DFT results

Crystal & Symmetry & System & Functional & Remark & Energy relative to the FM-initialized state [meV per Mn atom] \\
\hline
Mn$_4$AlC$_2$As & P$\bar{6}$m2 & no spin & PBEsol+SOC & doubtful: it includes the strain energy of another functional's geometry & 53.24 \\
intermetallic Hf$_2$MnPt$_9$ & P4/mmm & spins alternating (001) planes & r2SCAN meta-GGA & doubtful: it includes the strain energy of another functional's geometry & -22.51 \\
sodium manganese fluoride Na$_2$MnF$_6$ & P$\bar{3}$1m & no spin & WC & - & 1946 \\
calcium manganese selenide Ca$_2$MnSe$_3$ & Cmcm & spins alternating (001) planes & DFT-LDA & doubtful: it includes the strain energy of another functional's geometry & -62.98 \\
Ba2MnNbO6 & Fm-3m & no spin & r²SCAN+rVV10 & doubtful: it includes the strain energy of another functional's geometry & 1896 \\
manganese tin sulfide MnSnS$_4$ & P2/m & spins alternating (001) planes & BEEF-vdW & doubtful: it includes the strain energy of another functional's geometry & -4.89 \\
Ni2In-type Mn2Sn & P63/mmc & no spin & DFT-LDA & doubtful: it includes the strain energy of another functional's geometry & 210.7 \\
NbMnAl & P63/mmc & spins alternating (0001) planes & MS0 & doubtful: it includes the strain energy of another functional's geometry & 570.1 \\
intermetallic Mn$_3$Pd$_7$ & C2/m & spins alternating (010) planes & r2SCAN meta-GGA & doubtful: it includes the strain energy of another functional's geometry & -38.33 \\
Ba$_2$MnZn$_2$As$_2$O$_2$ & I4/mmm & spins alternating (001) planes & N12 & doubtful: it includes the strain energy of another functional's geometry & -4.83 \\
Y2MnS4 & Cmc21 & no spin & r2SCAN meta-GGA & doubtful: it includes the strain energy of another functional's geometry & 2708 \\
Sr$_2$MnGe$_2$OS$_6$ & P$\bar{4}$2$_1$m & no spin & LDA+U & doubtful: it includes the strain energy of another functional's geometry & 3536 \\